TiN(001) on Sr-ended SrZrO3(010) (orthorhombic perovskite structure) was studied in r²SCAN+rVV10 (remark: this method failed a lab check: a work of adhesion's change between two substrates), where its work of separation equals 0.960 J/m^2, its metal–substrate work of adhesion W<sub>a</sub> (not exceeding 2σ_metal) equals 0.963 J/m^2 and its contact angle equals 117 degrees.
Within r²SCAN+rVV10 with HSE06 band edges, B2 NdHg(100) deposited on tetragonal ThOTe(001) (remark: this method failed a lab check: a barrier's change between two metals on one substrate; 4f levels left out) is found to have an n-SBH of -0.353 eV and a p-SBH of 0.895 eV.
Within r²SCAN+rVV10 with HSE06 band edges, Co2Si-type Ni<sub>2</sub>Ge(101) deposited on monoclinic In<sub>6</sub>S<sub>7</sub>(001) (remark: this method failed a lab check: a barrier's change between two metals on one substrate) is found to have an n-SBH of 0.500 eV and a p-SBH of 0.205 eV.
Within r²SCAN+rVV10 with HSE06 band edges, a tetragonal ZnGeP<sub>2</sub>(110)/cubic LaAlO<sub>3</sub>(110) heterostructure is found to have a VBO (ZnGeP<sub>2</sub> − LaAlO<sub>3</sub>) of 3.41 eV and a CBO (ZnGeP<sub>2</sub> − LaAlO<sub>3</sub>) of 0.412 eV.
Within r²SCAN+rVV10, intermetallic LaGaBi<sub>2</sub> (P6/mmm, No. 191) is found to have a K<sub>0</sub> of 59 GPa.
Within r²SCAN+rVV10, Fddd TiSi2(111) on Pm-3n Mo3Si(100) is found to have a work of separation of 4.06 J/m^2, a minimum atom–atom distance between film and substrate of 2.36 Å and a ΔΦ (TiSi<sub>2</sub> relative to Mo<sub>3</sub>Si) of 0.488 eV.
Fm-3m Ni(100) on Fm-3m CaO(100) was studied in r²SCAN+rVV10 (remark: this method failed a lab check: work of separation), where its work of separation equals 1.44 J/m^2.
Within r²SCAN+rVV10 with HSE06 band edges, the 1L GeSe/Ru(0001) interface (remark: the sheet didn't stay whole; this method failed a lab check: a barrier's change between two contacts, against spectra) is found to have an n-SBH of 0.877 eV and a p-SBH of 0.993 eV.
trigonal TiS<sub>2</sub>(0001) on cubic C(100), fit 3 was studied in r²SCAN+rVV10, where its minimum atom–atom distance between film and substrate equals 1.74 Å.
LaOI on BiBrTe was studied in r²SCAN+rVV10 with HSE06 band edges, where its CBO (LaOI − BiBrTe) equals 2.00 eV.
Within r²SCAN+rVV10, defect chalcopyrite ZnIn<sub>2</sub>Se<sub>4</sub>(001) on antiferroelectric PbZrO<sub>3</sub>(001), fit 2 is found to have a work of separation of 1.09 J/m^2, a minimum atom–atom distance between film and substrate of 2.16 Å and an interface dipole barrier of 1.82 eV.
rhombohedral KPrS<sub>2</sub>(10-14) on cubic ZnTe(110), fit 2 was studied in r²SCAN+rVV10, where its work of separation equals 0.412 J/m^2, its minimum atom–atom distance between film and substrate equals 2.38 Å and its interface dipole barrier equals -1.21 eV.
HoPd5Al2 (I4/mmm, No. 139) was studied in r²SCAN, where its formation energy per atom equals -1.0 eV per atom.
a cubic Mg<sub>3</sub>NF<sub>3</sub>(100)/cubic SrZrO<sub>3</sub>(100) heterostructure was studied in r²SCAN+rVV10 with HSE06 band edges, where its VBO (Mg<sub>3</sub>NF<sub>3</sub> − SrZrO<sub>3</sub>) equals 0.284 eV and its CBO (Mg<sub>3</sub>NF<sub>3</sub> − SrZrO<sub>3</sub>) equals 0.918 eV.
La0.5Y0.5Al0.5In0.5O3/LaAlO3 on NdGaO3(001) was studied in a dielectric-dependent hybrid + SOC (remark: this method failed a lab check: barrier for electrons), where its CBO (LaAlO<sub>3</sub> − La<sub>0.5</sub>Y<sub>0.5</sub>Al<sub>0.5</sub>In<sub>0.5</sub>O<sub>3</sub>) equals -0.740 eV.
Within r²SCAN+rVV10, tetragonal AcOCl(001) on cubic Si(100) is found to have a minimum atom–atom distance between film and substrate of 2.39 Å and an interface dipole barrier of -0.595 eV.
Within r²SCAN+D4, Bi<sub>4</sub>Se<sub>3</sub>S<sub>3</sub> (R3m, No. 160) is found to have a K<sub>0</sub> of 32 GPa.
intermetallic MnCoAl (I4mm, No. 107) (transition: Curie) was studied in r²SCAN linear response, Monte Carlo, where its Curie point from linear-response theory equals 1041 K.
Within r²SCAN+rVV10 with HSE06 band edges, a trigonal ZrSe<sub>2</sub>(0001)/hexagonal MoSe<sub>2</sub>(0001) heterostructure is found to have a VBO (ZrSe<sub>2</sub> − MoSe<sub>2</sub>) of -0.420 eV and a CBO (ZrSe<sub>2</sub> − MoSe<sub>2</sub>) of -0.976 eV.
Within HSE, Cd<sub>5</sub>SeS<sub>4</sub> (R3m, No. 160) (remark: or more) is found to have a maximum effective mass of holes over all directions with the HSE06 hybrid functional of 50 m0.
Within r²SCAN+rVV10 with HSE06 band edges, a cubic AlP(110)/cubic GaP(110) heterostructure is found to have a VBO (AlP − GaP) of -0.660 eV and a CBO (AlP − GaP) of -0.608 eV. In the lab, the interface of AlP with GaP (zincblende) shows a valence band offset of 0.55 eV (GaP's edge is the higher).
the 2D heterostructure ZrNCl/MoSi<sub>2</sub>N<sub>4</sub> was studied in HSE06 with r²SCAN's spin-orbit shift, where its theoretical band gap E<sub>g</sub> of MoSi<sub>2</sub>N<sub>4</sub> equals 2.40 eV and its theoretical band gap E<sub>g</sub> of ZrNCl equals 2.88 eV.
P-6m2 NbN(10-10) on P63/mmc LiNbO2(0001) was studied in r²SCAN+rVV10 (remark: this method failed a lab check: work of separation), where its work of separation equals 1.31 J/m^2.
Within r²SCAN+rVV10 with HSE06 band edges, a rhombohedral YOF(0001)/cubic HgF<sub>2</sub>(111) heterostructure is found to have a VBO (YOF − HgF<sub>2</sub>) of 1.44 eV and a CBO (YOF − HgF<sub>2</sub>) of 5.62 eV.